DFT results

[r²SCAN+rVV10] C28H20Fe2N4O20Sr (P-1): elastic stiffness constant C44 = 10.5 GPa, elastic stiffness constant C55 = 7.7 GPa, elastic stiffness constant C66 = 12.5 GPa, elastic stiffness constant C14 = 4.7 GPa, elastic stiffness constant C15 = 0.0 GPa, elastic stiffness constant C16 = -1.4 GPa
[r2SCAN meta-GGA] La4Ni3Ru (Pmm2): elastic stiffness constant C44 = 24.5 GPa, elastic stiffness constant C55 = 11.6 GPa, elastic stiffness constant C66 = 6.8 GPa
[r2SCAN meta-GGA] SrNiZr2N4 (Cmcm): elastic stiffness constant C44 = 89.0 GPa, elastic stiffness constant C55 = 97.0 GPa, elastic stiffness constant C66 = 79.4 GPa
[r2SCAN meta-GGA] Ca6Au3Ge5 (Cm): elastic stiffness constant C11 = 98.4 GPa, elastic stiffness constant C12 = 39.1 GPa, elastic stiffness constant C13 = 34.7 GPa, elastic stiffness constant C22 = 111 GPa, elastic stiffness constant C23 = 38.3 GPa, elastic stiffness constant C33 = 106 GPa
[r2SCAN meta-GGA] Mg6Pd5Zn (Immm): elastic stiffness constant C44 = 58.8 GPa, elastic stiffness constant C55 = 12.1 GPa, elastic stiffness constant C66 = 61.0 GPa
[r2SCAN meta-GGA] Y2Bi2O7 (P21): elastic stiffness constant C44 = 54.9 GPa, elastic stiffness constant C55 = 56.8 GPa, elastic stiffness constant C66 = 43.4 GPa, elastic stiffness constant C15 = -8.4 GPa, elastic stiffness constant C25 = 1.6 GPa, elastic stiffness constant C35 = 5.0 GPa
[r2SCAN meta-GGA] Sr2ZnSi (Amm2): elastic stiffness constant C11 = 93.9 GPa, elastic stiffness constant C12 = 12.8 GPa, elastic stiffness constant C13 = 21.2 GPa, elastic stiffness constant C22 = 68.6 GPa, elastic stiffness constant C23 = 23.2 GPa, elastic stiffness constant C33 = 47.4 GPa
[r²SCAN+rVV10] BiSbTe (Pnma): elastic stiffness constant C11 = 42.4 GPa, elastic stiffness constant C12 = 25.2 GPa, elastic stiffness constant C13 = 14.3 GPa, elastic stiffness constant C22 = 76.8 GPa, elastic stiffness constant C23 = 19.6 GPa, elastic stiffness constant C33 = 36.9 GPa
[r2SCAN meta-GGA] Ta8Nb2Pd (C2/m): elastic stiffness constant C46 = 2.3 GPa
[r2SCAN meta-GGA] Na4RuH6 (R-3c): elastic stiffness constant C11 = 58.1 GPa, elastic stiffness constant C12 = 11.6 GPa, elastic stiffness constant C13 = 1.3 GPa, elastic stiffness constant C33 = 73.6 GPa, elastic stiffness constant C44 = 11.4 GPa, elastic stiffness constant C14 = -3.5 GPa
[r2SCAN meta-GGA] Sc4PdZnAl2 (R-3m): elastic stiffness constant C11 = 167 GPa, elastic stiffness constant C12 = 57.7 GPa, elastic stiffness constant C13 = 40.8 GPa, elastic stiffness constant C33 = 187 GPa, elastic stiffness constant C44 = 36.0 GPa, elastic stiffness constant C14 = -23.7 GPa
[r²SCAN+U] Ni2Mn3O8 (C2/m): elastic stiffness constant C46 = 3.0 GPa